crystal & system & method & remark & result \\
\hline
fluorine incorporated in place of oxygen in an amorphous oxide of In, Ga and Zn in the atomic ratio 1:4:1 & charge: +1, species: fluoride, F neighbors: Ga 1.93 Å, In 2.34 Å & r2SCAN & a learned potential made the glass & highest harmonic LVM wavenumber of the defect in a rigid host 375 cm-1; Bader charge on that F atom -0.80 e \\
nitrogen substituting for oxygen in amorphous indium zinc oxide with In:Zn = 1:1 & charge -1, as a nitride ion, with N bonded to In at 2.08 Å, In at 2.14 Å, In at 2.14 Å, In at 2.16 Å & r2SCAN & a learned potential made the glass & highest harmonic LVM wavenumber of the defect in a rigid host 656 cm-1; Bader charge on that N atom -1.52 e \\
fluorine incorporated in place of oxygen in an amorphous oxide of In, Ga and Zn in the atomic ratio 2:1:3 & charge -1, as a fluoride ion, with two electrons trapped near it, with F bonded to Zn at 2.10 Å, Zn at 2.11 Å, In at 2.42 Å & r2SCAN & a learned potential made the glass; in a larger cell the conduction band may take its electrons & highest harmonic LVM wavenumber of the defect in a rigid host 279 cm-1; Bader charge on that F atom -0.82 e \\
one added water molecule (whole or as two hydroxyls) in amorphous In-Ga-Zn oxide (In:Ga:Zn = 2:1:2) & charge 0, as two hydroxyls, with O bonded to Zn at 2.09 Å, In at 2.25 Å, In at 2.29 Å, and O bonded to Zn at 1.95 Å, In at 2.30 Å & r2SCAN & a learned potential made the glass & highest harmonic LVM wavenumber of the defect in a rigid host 3438 cm-1; mean Bader charge on those oxygen atoms -1.29 e \\
fluorine substituting for oxygen in amorphous indium zinc oxide with In:Zn = 2:1 & charge +1, as a fluoride ion, with F bonded to In at 2.22 Å, In at 2.42 Å, In at 2.45 Å, In at 2.49 Å & r2SCAN & a learned potential made the glass & highest harmonic LVM wavenumber of the defect in a rigid host 339 cm-1; Bader charge on that F atom -0.81 e \\
amorphous indium gallium zinc oxide (In:Ga:Zn = 5:1:3 in atomic ratio) with interstitial chlorine & charge -1, as a chloride ion, with Cl bonded to In at 2.71 Å, In at 2.76 Å, In at 2.85 Å & r2SCAN & a learned potential made the glass & highest harmonic LVM wavenumber of the defect in a rigid host 238 cm-1; Bader charge on that Cl atom -0.71 e \\
amorphous indium gallium zinc oxide (In:Ga:Zn = 1:1:2 in atomic ratio) with interstitial fluorine & charge state -1, fluoride ion, bond lengths F–Zn 2.27 Å, F–In 2.29 and 2.31 Å & r2SCAN & a learned potential made the glass & highest harmonic LVM wavenumber of the defect in a rigid host 316 cm-1; Bader charge on that F atom -0.81 e \\
nitrogen incorporated in place of oxygen in an amorphous oxide of In, Ga and Zn in the atomic ratio 2:2:1 & charge -1, as a nitride ion, with N bonded to Ga at 1.93 Å, Zn at 1.98 Å, In at 2.16 Å, In at 2.20 Å & r2SCAN & a learned potential made the glass & highest harmonic LVM wavenumber of the defect in a rigid host 624 cm-1; Bader charge on that N atom -1.55 e \\
one added water molecule (whole or as two hydroxyls) in amorphous In-Ga oxide (In:Ga = 2:1) & charge 0, as a whole molecule, with O bonded to In at 2.39 Å & r2SCAN & a learned potential made the glass & highest harmonic LVM wavenumber of the defect in a rigid host 3289 cm-1; Bader charge on that O atom -1.29 e \\
chlorine substituting for oxygen in amorphous gallium zinc oxide with Ga:Zn = 1:5 & charge +1, as a chloride ion, with Cl bonded to Ga at 2.21 Å, Zn at 2.52 Å, Zn at 2.85 Å & r2SCAN & a learned potential made the glass & highest harmonic LVM wavenumber of the defect in a rigid host 308 cm-1; Bader charge on that Cl atom -0.63 e \\
oxygen interstitial (O_i) in amorphous In-Zn oxide with In:Zn = 1:3 & charge -2, as an oxide ion, with O bonded to Zn at 1.98 Å, Zn at 2.00 Å, Zn at 2.01 Å, Zn at 2.01 Å & r2SCAN & a learned potential made the glass & highest harmonic LVM wavenumber of the defect in a rigid host 484 cm-1; Bader charge on that O atom -1.28 e \\
amorphous indium gallium zinc oxide (In:Ga:Zn = 1:1:4 in atomic ratio) with interstitial fluorine & charge -1, as a fluoride ion, with F bonded to Zn at 2.24 Å, In at 2.28 Å, In at 2.32 Å, In at 2.59 Å & r2SCAN & a learned potential made the glass & highest harmonic LVM wavenumber of the defect in a rigid host 333 cm-1; Bader charge on that F atom -0.81 e \\
one excess H2O in molecular or dissociated (2 OH) form in a-InGaZnO (In/Ga/Zn = 4/1/1) & charge 0, as two hydroxyls, with O bonded to In at 2.17 Å, In at 2.22 Å, In at 2.26 Å, and O bonded to In at 2.24 Å, In at 2.24 Å & r2SCAN & a learned potential made the glass & highest harmonic LVM wavenumber of the defect in a rigid host 3312 cm-1; mean Bader charge on those oxygen atoms -1.29 e \\
N on O's site in amorphous In-Ga-Zn oxide (In:Ga:Zn = 5:1:6) & charge -1, as a nitride ion, with N bonded to Zn at 1.95 Å, Zn at 1.99 Å, In at 2.13 Å, In at 2.14 Å & r2SCAN & a learned potential made the glass; in a larger cell the conduction band may take its electrons & highest harmonic LVM wavenumber of the defect in a rigid host 652 cm-1; Bader charge on that N atom -1.48 e \\
F on O's site in amorphous InGaZnO4 of low density (5.53 g/cm³) & charge +1, as a fluoride ion, with F bonded to Zn at 1.99 Å, Ga at 2.01 Å, In at 2.43 Å & r2SCAN & a learned potential made the glass & highest harmonic LVM wavenumber of the defect in a rigid host 390 cm-1; Bader charge on that F atom -0.79 e \\
chlorine incorporated in place of oxygen in an amorphous oxide of In, Ga and Zn in the atomic ratio 3:2:1 & charge -1, as a chloride ion, with two electrons trapped near it, with Cl bonded to Ga at 2.29 Å, Zn at 2.36 Å, In at 2.89 Å & r2SCAN & a learned potential made the glass; in a larger cell the conduction band may take its electrons & highest harmonic LVM wavenumber of the defect in a rigid host 299 cm-1; Bader charge on that Cl atom -0.66 e \\
nitrogen incorporated in place of oxygen in an amorphous oxide of In, Ga and Zn in the atomic ratio 1:3:2 & charge -1, as a nitride ion, with N bonded to Ga at 1.89 Å, Ga at 1.97 Å, In at 2.07 Å, In at 2.26 Å & r2SCAN & a learned potential made the glass & highest harmonic LVM wavenumber of the defect in a rigid host 768 cm-1; Bader charge on that N atom -1.59 e \\
substitutional Cl at the O site in amorphous In$_{2}$O$_{3}$ & charge -1, as a chloride ion, with two electrons trapped near it, with Cl bonded to In at 2.48 Å, In at 2.53 Å, In at 2.85 Å & r2SCAN & a learned potential made the glass; the ion has left its site, so it's more like an interstitial near a neutral vacancy; in a larger cell the conduction band may take its electrons & highest harmonic LVM wavenumber of the defect in a rigid host 330 cm-1; Bader charge on that Cl atom -0.67 e \\
interstitial O in amorphous In-Ga-Zn oxide (In:Ga:Zn = 3:1:2) & charge -2, as an oxide ion, with O bonded to Ga at 1.83 Å, In at 2.14 Å, In at 2.25 Å & r2SCAN & a learned potential made the glass & highest harmonic LVM wavenumber of the defect in a rigid host 641 cm-1; Bader charge on that O atom -1.32 e \\
nitrogen substituting for oxygen in amorphous indium zinc oxide with In:Zn = 1:2 & charge -1, as a nitride ion, with N bonded to Zn at 1.87 Å, Zn at 1.93 Å, Zn at 1.95 Å, In at 2.08 Å & r2SCAN & a learned potential made the glass & highest harmonic LVM wavenumber of the defect in a rigid host 654 cm-1; Bader charge on that N atom -1.51 e \\
chlorine incorporated in place of oxygen in an amorphous oxide of In, Ga and Zn in the atomic ratio 3:1:1 & charge -1, as a chloride ion, with two electrons trapped near it, with Cl bonded to Zn at 2.35 Å, In at 2.77 Å, In at 2.96 Å & r2SCAN & a learned potential made the glass; the ion has left its site, so it's more like an interstitial near a neutral vacancy; in a larger cell the conduction band may take its electrons & highest harmonic LVM wavenumber of the defect in a rigid host 275 cm-1; Bader charge on that Cl atom -0.70 e \\
fluorine substituting for oxygen in amorphous indium zinc oxide with In:Zn = 1:5 & charge -1, as a fluoride ion, with two electrons trapped near it, with F bonded to Zn at 2.00 Å, Zn at 2.00 Å, Zn at 2.37 Å, Zn at 2.40 Å & r2SCAN & a learned potential made the glass; in a larger cell the conduction band may take its electrons & highest harmonic LVM wavenumber of the defect in a rigid host 365 cm-1; Bader charge on that F atom -0.80 e \\
chlorine substituting for oxygen in amorphous indium gallium oxide with In:Ga = 3:1 & charge -1, as a chloride ion, with two electrons trapped near it, with Cl bonded to Ga at 2.26 Å, In at 2.73 Å & r2SCAN & a learned potential made the glass; in a larger cell the conduction band may take its electrons; the ion has left its site, so it's more like an interstitial near a neutral vacancy & highest harmonic LVM wavenumber of the defect in a rigid host 267 cm-1; Bader charge on that Cl atom -0.66 e \\
one added water molecule (whole or as two hydroxyls) in amorphous In-Ga oxide (In:Ga = 1:1) & charge 0, as two hydroxyls, with O bonded to Ga at 1.86 Å, In at 2.05 Å, and O bonded to In at 2.12 Å, In at 2.17 Å & r2SCAN & a learned potential made the glass & highest harmonic LVM wavenumber of the defect in a rigid host 3669 cm-1; mean Bader charge on those oxygen atoms -1.29 e \\
fluorine substituting for oxygen in amorphous indium gallium oxide with In:Ga = 1:2 & charge -1, as a fluoride ion, with two electrons trapped near it, with F bonded to Ga at 2.02 Å, In at 2.19 Å, In at 2.35 Å & r2SCAN & a learned potential made the glass; the ion has left its site, so it's more like an interstitial near a neutral vacancy & highest harmonic LVM wavenumber of the defect in a rigid host 431 cm-1; Bader charge on that F atom -0.80 e \\
chlorine interstitial (Cl_i) in amorphous In-Ga oxide with In:Ga = 1:5 & charge -1, as a chloride ion, with Cl bonded to Ga at 2.43 Å & r2SCAN & a learned potential made the glass & highest harmonic LVM wavenumber of the defect in a rigid host 223 cm-1; Bader charge on that Cl atom -0.72 e \\
F on O's site in amorphous In-Ga-Zn oxide (In:Ga:Zn = 1:2:1) & charge -1, as a fluoride ion, with two electrons trapped near it, with F bonded to Zn at 2.03 Å, Zn at 2.07 Å, Zn at 2.14 Å & r2SCAN & a learned potential made the glass; in a larger cell the conduction band may take its electrons & highest harmonic LVM wavenumber of the defect in a rigid host 328 cm-1; Bader charge on that F atom -0.80 e \\
fluorine substituting for oxygen in amorphous gallium zinc oxide with Ga:Zn = 2:1 & charge: +1, species: fluoride, F neighbors: Ga 1.85 Å, Zn 2.23 Å & r2SCAN & a learned potential made the glass & highest harmonic LVM wavenumber of the defect in a rigid host 491 cm-1; Bader charge on that F atom -0.80 e \\
substitutional F at the O site in amorphous Ga$_{2}$O$_{3}$ & charge -1, as a fluoride ion, with two electrons trapped near it, with F bonded to Ga at 2.02 Å, Ga at 2.29 Å & r2SCAN & a learned potential made the glass; the ion has left its site, so it's more like an interstitial near a neutral vacancy & highest harmonic LVM wavenumber of the defect in a rigid host 395 cm-1; Bader charge on that F atom -0.82 e \\
amorphous indium gallium zinc oxide (In:Ga:Zn = 2:1:1 in atomic ratio) with interstitial chlorine & charge -1, as a chloride ion, with Cl bonded to In at 2.58 Å, In at 2.65 Å & r2SCAN & a learned potential made the glass & highest harmonic LVM wavenumber of the defect in a rigid host 205 cm-1; Bader charge on that Cl atom -0.65 e \\
F on O's site in amorphous In-Zn oxide (In:Zn = 5:1) & charge +1, as a fluoride ion, with F bonded to Zn at 1.93 Å, In at 2.09 Å & r2SCAN & a learned potential made the glass & highest harmonic LVM wavenumber of the defect in a rigid host 476 cm-1; Bader charge on that F atom -0.78 e \\
fluorine interstitial (F_i) in amorphous Ga-Zn oxide with Ga:Zn = 1:2 & charge state -1, fluoride ion, bond lengths F–Ga 1.95 Å, F–Zn 2.32 and 2.35 Å & r2SCAN & a learned potential made the glass & highest harmonic LVM wavenumber of the defect in a rigid host 368 cm-1; Bader charge on that F atom -0.81 e \\